[r2SCAN+rVV10 shifted to the HSE06 gap] triclinic C₂₁H₁₃BF₂N₂S in P1̄: linear absorption coefficient (direct transitions, 589 nm) = 12 per μm
[r2SCAN shifted to the HSE06 gap with spin–orbit coupling] monoclinic Sr₂Bi₂O₂Se₃ in C2/m: linear absorption coefficient (direct transitions, 589 nm) = 13 per μm
[r2SCAN+rVV10 shifted to the HSE06 gap] monoclinic Rb₂TiI₄Br₂ in C2/m: linear absorption coefficient (direct transitions, 589 nm) = 5.2 per μm, ideal solar cell efficiency η (thickness L = 0.5 μm, direct absorption) = 22.0 %
[r2SCAN+rVV10 shifted to the HSE06 gap] orthorhombic Cr₂Se₂ICl in Pmm2: linear absorption coefficient (direct transitions, 589 nm) = 9.6 per μm, ideal solar cell efficiency η (thickness L = 0.5 μm, direct absorption) = 28.1 %
[r2SCAN shifted to the HSE06 gap] NaAgCuF5 in C2/c: linear absorption coefficient (direct transitions, 589 nm) = 14 per μm
[r2SCAN shifted to the HSE06 gap] orthorhombic BaPtO₂ in Cmcm: linear absorption coefficient (direct transitions, 589 nm) = 5.0 per μm
[r2SCAN+rVV10 shifted to the HSE06 gap] InSbSeS2 in P21/m: linear absorption coefficient (direct transitions, 589 nm) = 15 per μm
[r2SCAN+U shifted to the HSE06 gap] NiCrO3 in P-1: linear absorption coefficient (direct transitions, 589 nm) = 4.9 per μm
[r2SCAN+rVV10 shifted to the HSE06 gap] rhombohedral RbNpSe₂ in R3̄m: linear absorption coefficient (direct transitions, 589 nm) = 11 per μm
[r2SCAN+rVV10 shifted to the HSE06 gap] monoclinic RbHoSnTe₃ in P2₁/m (remark: 4f levels left out): linear absorption coefficient (direct transitions, 589 nm) = 19 per μm
[r2SCAN+rVV10 shifted to the HSE06 gap] CsAgRuCl6 in C2: linear absorption coefficient (direct transitions, 589 nm) = 20 per μm
[r2SCAN+U+rVV10 shifted to the HSE06 gap] Mo(SO4)2 in P-1: linear absorption coefficient (direct transitions, 589 nm) = 6.2 per μm